Calculated properties

ZrSbO4 (space group P-1, #2), temperature: 300, mass of: Sb, mass: 209.0
functional: Boltzmann equation in r2SCAN, with Sb's mass set to 209
κl,avg (300 K, BTE, r2SCAN, mass of one element modified): 1.82 W/m-K
phonon thermal conductivity κph in the highest-κ direction at 300 K, from the Boltzmann equation with r2SCAN and a modified mass for one element: 2.07 W/m-K
smallest principal component of the lattice thermal conductivity tensor at 300 K from the Boltzmann transport equation with r²SCAN and a modified mass for one element: 1.57 W/m-K
lattice thermal conductivity anisotropy κ_max/κ_min at 300 K with one element's mass changed (BTE, r2SCAN): 1.32
direction-averaged κL at 300 K without isotope scattering (r2SCAN phonon BTE, modified atomic mass for one element): 1.82 W/m-K
average phonon linewidth-to-frequency ratio at 300 K from the r2SCAN Boltzmann transport equation with the mass of one element modified: 3.95 %

SnBeCu2Te4 (space group I-4, #82), temperature: 300, mass of: Te, mass: 32.1
functional: Boltzmann equation in r2SCAN+rVV10, with Te's mass set to 32.1
κl,avg (300 K, BTE, r2SCAN, mass of one element modified): 9.51 W/m-K
phonon thermal conductivity κph in the highest-κ direction at 300 K, from the Boltzmann equation with r2SCAN and a modified mass for one element: 9.75 W/m-K
smallest principal component of the lattice thermal conductivity tensor at 300 K from the Boltzmann transport equation with r²SCAN and a modified mass for one element: 9.04 W/m-K
lattice thermal conductivity anisotropy κ_max/κ_min at 300 K with one element's mass changed (BTE, r2SCAN): 1.08
direction-averaged κL at 300 K without isotope scattering (r2SCAN phonon BTE, modified atomic mass for one element): 9.71 W/m-K
average phonon linewidth-to-frequency ratio at 300 K from the r2SCAN Boltzmann transport equation with the mass of one element modified: 1.82 %

CaTeO4 (space group Pbcn), temperature: 300, mass of: Ca, mass: 87.6
functional: Boltzmann equation in r2SCAN, with Ca's mass set to 87.6
κl,avg (300 K, BTE, r2SCAN, mass of one element modified): 5.00 W/m-K
phonon thermal conductivity κph in the highest-κ direction at 300 K, from the Boltzmann equation with r2SCAN and a modified mass for one element: 6.96 W/m-K
smallest principal component of the lattice thermal conductivity tensor at 300 K from the Boltzmann transport equation with r²SCAN and a modified mass for one element: 3.43 W/m-K
lattice thermal conductivity anisotropy κ_max/κ_min at 300 K with one element's mass changed (BTE, r2SCAN): 2.03
direction-averaged κL at 300 K without isotope scattering (r2SCAN phonon BTE, modified atomic mass for one element): 5.08 W/m-K
average phonon linewidth-to-frequency ratio at 300 K from the r2SCAN Boltzmann transport equation with the mass of one element modified: 1.50 %

Mg2TeSe (space group R3m, #160), temperature: 300, mass of: Mg, mass: 72.0
functional: Boltzmann equation in r2SCAN+rVV10, with Mg's mass set to 72
κl,avg (300 K, BTE, r2SCAN, mass of one element modified): 8.59 W/m-K
phonon thermal conductivity κph in the highest-κ direction at 300 K, from the Boltzmann equation with r2SCAN and a modified mass for one element: 9.13 W/m-K
smallest principal component of the lattice thermal conductivity tensor at 300 K from the Boltzmann transport equation with r²SCAN and a modified mass for one element: 7.53 W/m-K
lattice thermal conductivity anisotropy κ_max/κ_min at 300 K with one element's mass changed (BTE, r2SCAN): 1.21
direction-averaged κL at 300 K without isotope scattering (r2SCAN phonon BTE, modified atomic mass for one element): 8.97 W/m-K
average phonon linewidth-to-frequency ratio at 300 K from the r2SCAN Boltzmann transport equation with the mass of one element modified: 0.99 %